Simulation summary

Pd$_{4}$Cu$_{3}$Zn in Im$\bar{3}$m; DFT (PBEsol); formation energy -0.27 eV per atom
Cs2PdI4 in Immm; r²SCAN+rVV10; formation energy -1.02 eV per atom
Li$_{10}$Zn$_{4}$O$_{9}$ in P4$_{2}$/nmc; DFT (r2SCAN); formation energy -1.88 eV per atom
RbSn$_{3}$SbTe$_{5}$ in Cm; DFT (r2SCAN); formation energy -0.35 eV per atom
BaSbClF6 in R3m; DFT (r2SCAN); formation energy -2.89 eV per atom
ThRhH$_{6}$ in F$\bar{4}$3m; DFT (r2SCAN); formation energy -0.41 eV per atom
Pb$_{2}$ThO$_{4}$ in I4/mmm; hybrid DFT (HSE06); formation energy -2.30 eV per atom
PbCu$_{2}$HgS$_{4}$ in I$\bar{4}$2m; hybrid DFT (HSE06); formation energy -0.28 eV per atom
Ba$_{2}$Pd in Pa$\bar{3}$; DFT (r2SCAN); formation energy -0.41 eV per atom
GeIr$_{2}$Se$_{2}$S in P2$_{1}$; r²SCAN+rVV10; formation energy -0.51 eV per atom
MgGa$_{2}$Se$_{4}$ in I$\bar{4}$; r²SCAN+rVV10; formation energy -0.93 eV per atom
LaSI in Pbca; r²SCAN+rVV10; formation energy -2.21 eV per atom
MgWO$_{4}$ in P2/c; r²SCAN+rVV10; formation energy -2.63 eV per atom [expt.: formation enthalpy -1515.9 kJ/mol (monoclinic, 298.15 K)]
BaCoGe$_{2}$O$_{6}$ in Pmmm; r²SCAN+U; formation energy -1.83 eV per atom
CaHSeI in Pmn2$_{1}$; r²SCAN+rVV10; formation energy -1.27 eV per atom
GeBr5Cl in P1; rev-vdW-DF2; formation energy -0.41 eV per atom